r²SCAN+rVV10 gives (NH4)2(N2H6)(SO4)2 in P-1 a nearest neighbours (N–H) of 1.02 Å and a nearest neighbours (S–O) of 1.48 Å.
r²SCAN+rVV10 predicts that intermetallic K3Na2SnBi3 in Ibca has a formation energy of -0.49 eV/atom.
r²SCAN gives intermetallic Mg6IrCu5 in Cmmm a permittivity at 633 nm (ε1) of -16 and a permittivity at 633 nm (ε2) of 15.
r²SCAN+rVV10 predicts that Sr4IrCl3 (strontium iridium chloride) in P2/c has an electrons per atom (filled shells, Ir 5d) of 8.9, a band centre from the Fermi level (filled shells, Ir 5d) of -1.99 eV, an electrons per atom (filled shells, Cl 3p) of 5.8 and a band centre from the Fermi level (filled shells, Cl 3p) of -6.68 eV.